Task: estimate the r2SCAN+rVV10 with PBEsol's Born charges and ε∞ result for boron- and fluorine-doped TiO₂ anatase (1 B in place of titanium and 1 F in place of oxygen in 16 formula units) (most stable configuration found, cell and ions fully relaxed, P1 symmetry, ideal anatase axes (a ≤ b), single-domain response at fixed strain, T = 0 K) (remark: this method missed its lab check; the cell is polar, so this may be a frozen ferroelectric's response).
Answer: mean static permittivity 42.6, static permittivity along a 54.1, static permittivity along b 47.8 and static permittivity along c 25.9

Task: estimate the r2SCAN+rVV10 result for silicon-doped Hf₀.₇₅Zr₀.₂₅O₂, monoclinic P21/c polymorph, 3.12% cation-site doping (σ = 0, single SQS configuration, Hf₂₃Zr₈SiO₆₄).
Answer: mean static permittivity (at fixed strain) 17.7, lowest principal static permittivity (at fixed strain) 14.9, middle principal static permittivity (at fixed strain) 18.1 and highest principal static permittivity (at fixed strain) 20.2

Task: estimate the LDA result for monoclinic (P21/c) ZrO2 with Ca on 6.25% of the cation sites and Mo on 6.25% of the cation sites (stress-free, one quasi-random Zr28Ca2Mo2O64 cell).
Answer: mean static permittivity (at fixed strain) 21.1, lowest principal static permittivity (at fixed strain) 17.0, middle principal static permittivity (at fixed strain) 22.3 and highest principal static permittivity (at fixed strain) 23.9

Task: estimate the PBEsol result for tetragonal (P42/nmc) HfO2 with Ce on 12.5% of the cation sites (clamped to the polar phase's (001) plane at -2% biaxial strain, in its own lowest orientation, one quasi-random Hf28Ce4O64 cell) (remark: the same calculation in r2SCAN+rVV10 missed its lab check; the tetragonal cell is distorted, and is tetragonal only on average; the cell is held, and may deform if free).
Answer: mean static permittivity (at fixed strain) 30.8, static permittivity normal to the film (at fixed strain, with its fourfold axis along the film's normal) 21.3, lowest principal static permittivity (at fixed strain) 21.3, middle principal static permittivity (at fixed strain) 34.4 and highest principal static permittivity (at fixed strain) 36.7

Q: What does LDA give for BaTiO₃ in the perovskite structure with 1 La and 1 Ga substituting for Ba and Ti, respectively, per 8 f.u. (one special quasirandom structure, stress-free geometry, space group R3m, pseudocubic a ≤ b ≤ c, mechanically clamped single domain at 0 K) (remark: the same calculation in r2SCAN+rVV10 missed its lab check; the cell is polar, so this may be a frozen ferroelectric's response)?
A: The mean static permittivity is 150, the static permittivity along a is 150, the static permittivity along b is 150 and the static permittivity along c is 150.

Q: What does r2SCAN give for Sn-alloyed polar Pca2₁ Hf₀.₅Zr₀.₅O₂ with Sn on 6.25% of cation sites ((111) film, in-plane biaxial strain -2%, a single quasi-random Hf₁₅Zr₁₅Sn₂O₆₄ configuration) (remark: not checked against measurements)?
A: The mean static permittivity (at fixed strain) is 22.1, the static permittivity normal to the film (at fixed strain) is 23.3, the mean optical permittivity is 4.87, the static permittivity along the long axis a (at fixed strain) is 19.2, the static permittivity along b (at fixed strain) is 23.3 and the static permittivity along the polar axis c (at fixed strain) is 23.7.

Q: What does r2SCAN give for tetragonal P42/nmc Hf₀.₂₅Zr₀.₇₅O₂ with Sc substituting 12.5% of the cation sites and charge-compensating vacancies on 3.12% of the O sites (σ = 0, single SQS configuration, Zr₂₁Hf₇Sc₄O₆₂) (remark: the same calculation in r2SCAN+rVV10 missed its lab check)?
A: The mean static permittivity (at fixed strain) is 43.1, the lowest principal static permittivity (at fixed strain) is 21.6, the middle principal static permittivity (at fixed strain) is 47.3 and the highest principal static permittivity (at fixed strain) is 60.4.

Task: estimate the LDA result for tetragonal P42/nmc ZrO₂ with Nd substituting 6.25% of the cation sites and charge-compensating vacancies on 1.56% of the O sites (coherent with the (111) plane of the polar phase at +2% biaxial strain, in its own most stable orientation, one SQS supercell (Zr₃₀Nd₂O₆₃)) (remark: the same calculation in r2SCAN+rVV10 missed its lab check; the tetragonal cell is distorted, and is tetragonal only on average; linear only in small fields).
Answer: mean static permittivity (at fixed strain) 39.5, static permittivity normal to the film (at fixed strain, with its fourfold axis at about 55° to the film's normal) 29.5, lowest principal static permittivity (at fixed strain) 21.8, middle principal static permittivity (at fixed strain) 37.3 and highest principal static permittivity (at fixed strain) 59.5